Simulation summary

Crystal, Case, Functional, Remark, Result
bare W(110), "reaction [C4H9S]* + SiH2I2 → I* + [C4H9S]SiH2I* at a full inhibitor layer of butanethiol (bound by BuSH → C4H9S* + ½ H2; 6.1 per nm²), less one molecule per cell,, 1.48 nm² cell", r2SCAN+rVV10, "not checked against measurements; a product has no bond to the surface, and might desorb; other bonds change too; the reference layer relaxed to a lower form", "reaction energy before product desorption, relative to the separated reactants -2.88 eV; reaction energy between isolated reactants and isolated products 0.61 eV"
amorphous HfO2 with 6.7 OH per nm², "HfCl4 adsorbed on a full inhibitor layer of CF3C2H4SH (bound by CF3C2H4SH + OH* → C3H4SF3* + H2O; 3.3 per nm²), less one molecule per cell,, 1.19 nm² cell, gas at 10 Pa", transition-state theory on optB88-vdW//r2SCAN+rVV10, not checked against measurements; one patch of a glass that a learned potential made; with estimated vibrations, "base-10 logarithm of the equilibrium fractional coverage of the intact adsorbate at 250 °C, without reactions 0.0"
clean ruthenium (0001) surface, "reaction HfCp2Me2 → C12H15Hf* + H* (by C-H scission; HfCp2Me2 = bis(cyclopentadienyl)dimethylhafnium) at a full inhibitor layer of acetylacetone (enol) (bound by Hacac → C5H7O2* + ½ H2; 2.5 per nm²), less one molecule per cell,, 1.57 nm² cell", r2SCAN+rVV10, not checked against measurements, "apparent barrier (transition state vs. separated reactants) -0.42 eV; surface reaction barrier starting from the adsorbed state 0.73 eV; shift of the transition-state energy by the inhibitor, inhibited less uninhibited surface, each at its best site 0.97 eV; reaction energy before product desorption, relative to the separated reactants -1.23 eV"
"bare cubic TaN(100), distorted", "HfCl4 adsorbed on a full inhibitor layer of acetic acid (bound by AcOH → C2H3O2* + ½ H2; 5.2 per nm²), less one molecule per cell,, 1.54 nm² cell", rev-vdW-DF2//r2SCAN+rVV10, not checked against measurements; its electronic state is in doubt; the ideal slab's distortion is peculiar to this cell, E_ads of the molecule (negative = bound) -2.60 eV
clean TiN(100), "reaction [C4H9S]* + Ru(EtCp)(NC4H4) → EtCp* + [C4H9S]Ru(NC4H4) (Ru(EtCp)(NC4H4) = (ethylcyclopentadienyl)(pyrrolyl)ruthenium) at a full inhibitor layer of butanethiol (bound by BuSH → C4H9S* + ½ H2; 5.6 per nm²), less one molecule per cell,, 1.78 nm² cell, gas at 10 Pa", transition-state theory on rev-vdW-DF2//r2SCAN+rVV10, "not checked against measurements; from a constrained structure, not a true saddle; its electronic state is in doubt; the reference layer relaxed to a lower form; with estimated vibrations", decadic logarithm of the rate coefficient in s⁻¹ for reaction out of the adsorbed state at 250 °C -31.1
clean molybdenum (110) surface, "reaction C4H10N* → C4H9* + HN* at a full inhibitor layer of butylamine (bound by BuNH2 → C4H10N* + ½ H2; 5.9 per nm²), 1.54 nm² cell", RPBE//r2SCAN+rVV10, r2SCAN+rVV10 missed its lab check on layers' densities and losses; the products may lie far above their lowest places, reaction energy with products adsorbed 0.07 eV
hydroxylated m-ZrO2(-111) with 4.5 bridging OH/nm², "bis(acetylacetonato)dioxomolybdenum adsorbed, 1.33 nm² cell", transition-state theory on rev-vdW-DF2//r2SCAN+rVV10, not checked against measurements; includes a rearrangement of the surface, Arrhenius E_a for molecular desorption at 250 °C 1.59 eV; log10 of the rate coefficient for molecular desorption in s⁻¹ at 150 °C 2.2; log10 of the rate coefficient for molecular desorption in s⁻¹ at 250 °C 5.8; log10 of the rate coefficient for molecular desorption in s⁻¹ at 350 °C 8.2; log10 of the rate coefficient for molecular desorption in s⁻¹ at 450 °C 10.0
bare Cu(111), "tricarbonyl(trimethylenemethane)ruthenium adsorbed on a full inhibitor layer of 1,3-diisopropylimidazol-2-ylidene (bound by IiPr → IiPr*; 1.3 per nm²), 1.48 nm² cell", rev-vdW-DF2//r2SCAN+rVV10, not checked against measurements, E_ads of the molecule (negative = bound) -0.40 eV